Compound; Case; Theory; Remark; Effective number of nearest neighbors of K; Average bond length of K [Å]; Effective number of nearest neighbors of Hf; Average bond length of Hf [Å]; Effective number of nearest neighbors of O; Average bond length of O [Å]
t-HfO2:K (P42/nmc) with 6.25% K on the cation sublattice and 4.69% charge-compensating V_O on the O sublattice; fully relaxed, single Hf30K2O61 SQS; r²SCAN+rVV10; the tetragonal cell is distorted, and is tetragonal only on average; 7.0; 2.570; 6.5; 2.127; 3.4; 2.134